1. wurtzite-stannite MnCu₂GeSe₄: r2SCAN meta-GGA heat of formation -0.45 eV per atom
2. Gd₄Hf₃O₁₂ (gadolinium hafnium oxide) (space group P1̄), evaluated at temperature T = 300 K: r2SCAN meta-GGA third-order anharmonic force in classically sampled thermal configurations as a percent of the harmonic force 14, percent of heat-carrying phonon scattering due to four-phonon processes 4, wave-like tunneling share of κ_L in percent 7
3. CaMg5Bi4 (space group P-3m1), holes: HSE06 + SOC S at carrier concentration 1e+18 cm⁻³ and T = 300 K -56 μV K⁻¹, S at carrier concentration 1e+19 cm⁻³ and T = 300 K -13 μV K⁻¹, S at carrier concentration 1e+20 cm⁻³ and T = 300 K 57 μV K⁻¹
4. Mg₂RuO₄ (magnesium ruthenium oxide) (space group P4₁22): r²SCAN and PBEsol+U highest polar longitudinal optical phonon frequency 919 cm-1
5. InSb-IV (space group Cmcm), at 300 K: r²SCAN+rVV10 median phonon mean free path for heat conduction 6.9 nm, thermal-conductivity-weighted median phonon group velocity 1.8 km s⁻¹, median τ of heat-carrying phonons 3.4 ps
6. KPaAs₂ (potassium protactinium arsenide) (space group R3̄m), evaluated at temperature T = 600 K: r²SCAN+rVV10 median heat-carrier speed in the least thermally conductive direction 1.1 km s⁻¹, median relaxation time of heat-carrying phonons along the lowest-κ direction 11 ps
7. SrCuCrS₃ (strontium copper chromium sulfide) (space group Cmcm), evaluated at temperature T = 600 K: r2SCAN meta-GGA median heat-carrier speed in the least thermally conductive direction 2.0 km s⁻¹, median relaxation time of heat-carrying phonons along the lowest-κ direction 3.1 ps
8. NaSnP (sodium tin phosphide) (space group P6₃mc): r²SCAN + SOC (remark: The undoped crystal's own electrons and holes change the coefficient by 10 μV/K or more up to 10¹⁹ per cm³ at 900 K, and the second set's often at heavier doping and lower temperature too. Those values hang on the gap, and on giving electrons and holes the same relaxation time. r2SCAN usually makes a gap too narrow. HSE06 gives these bands a gap of 1.04 eV) intrinsic conductivity normalised by the relaxation time τ at 600 K 0.0048 ×10¹⁸ per Ω m s, intrinsic conductivity normalised by the relaxation time τ at 900 K 0.12 ×10¹⁸ per Ω m s
9. UH₁₂C₈O₆ (space group P1̄): r²SCAN+rVV10 and r²SCAN frequency ω of the strongest infrared-active mode 1530 cm-1, integrated IR intensity (strongest peak) 1121 km/mol, summed IR intensity ΣI_IR 6365 km/mol, highest polar longitudinal optical phonon frequency 3095 cm-1
10. Y₄C₇ (yttrium carbide) (space group P2₁/c), p-type conduction: HSE06 + SOC maximum power factor divided by relaxation time at 300 K with a Seebeck coefficient magnitude of at least 100 μV/K 6.9 ×10¹⁰ W/(m K² s)
11. Co₄Pt₅ intermetallic (space group I4/mmm): r2SCAN meta-GGA axial strain ε_a (%) at a volume strain of 1% 0.31, percent change in lattice parameter c per 1% change in volume 0.38
12. Cu2O (space group Pn-3m): r2SCAN meta-GGA Frohlich parameter (hole) 0.21, electron polaron coupling constant α 0.19